First-principles data

According to r2SCAN, an O atom (bonded to 1 In, 1 Ga and 1 Zn; 3.67 Å from the defect) at an O vacancy holding two H (charge +2; as one H on metal and a hydroxyl; the missing O was bonded to 1 In, 1 Ga and 1 Zn; nearest metals Ga at 1.6 Å, Zn at 2.0 Å, Zn at 3.0 Å, In at 3.0 Å and In at 3.6 Å) in low-density amorphous InGaZnO₄ (5.24 g/cm³) (remark: not checked against measurements; a learned potential made the glass; without the cell's charged background, about 0.2 eV higher per unit of positive charge; with the core hole its sign may differ) has an initial-state contribution to the O 1s binding energy shift from the average over O atoms in the defect-free film of 0.11 eV and an O 1s binding energy shift in the initial-state approximation, relative to the same atom without the defect of 0.20 eV.